Q: What does DFT-PBEsol give for CdZnO2 [P3m1] (biaxially strained by -1.2% in the (0001) plane)?
A: The lowest zone-center optical phonon frequency (negative if imaginary) is 58.79 1/cm.

Task: estimate the DFT-PBEsol result for V3NbC3Si [Immm].
Answer: DOS within ~0.2 eV of EF 0.692 states/eV per atom

Task: estimate the PET-OMat-S (machine-learned potential) result for Hg3Bi2 [P-3m1].
Answer: formation energy per atom 0.13 eV atom⁻¹

Q: What does AM05 give for ThCoSn4 [Cmcm] (remark: doubtful: it includes the strain energy of another functional's geometry)?
A: The formation energy per atom is -0.32 eV atom⁻¹.

Task: estimate the PET-MAD-S 1.6 (machine-learned potential) result for Ca2Y2CBi2 [P-6m2].
Answer: VRH shear modulus G 23.68 GPa, polycrystalline Young's modulus (Hill) 60.93 GPa, c11 69.27 GPa, c12 36.15 GPa, c13 32.42 GPa and c33 89.25 GPa

Q: What does PBE+D3(BJ) give for Ga8Se7S [P3m1]?
A: The effective mass of electrons is 0.13 m0.

Q: What does DFT-PBE give for Zn2SSe [R3m] (at 1 GPa)?
A: The effective mass of electrons is 0.14 m0.

Task: estimate the PBE0 result for Mo4S3Te5 [Pm].
Answer: computed lowest direct band-gap energy E_dir 2.123 eV

Task: estimate the rSCAN result for BNO4 [I-4].
Answer: formation energy per atom -0.82 eV atom⁻¹

Q: What does PET-OMAD-S (machine-learned potential) give for Al5NP4 [Imm2]?
A: The lowest zone-center optical phonon frequency (negative if imaginary) is 103.1 1/cm.

Task: estimate the DFT-PBE result for CSi7 [Amm2] (uniaxially strained by +0.5% along [010]).
Answer: DOS within ~0.2 eV of EF 0.093 states/eV per atom

Q: What does DFT-PBE give for BeCd2SSe2 [Imm2]?
A: The a-axis length is 3.968 Å, the b lattice parameter is 12.27 Å, the lattice constant c is 5.848 Å, the crystallographic density Dx is 4.943 g cm⁻³ and the ⟨dNN⟩ is 2.350 Å.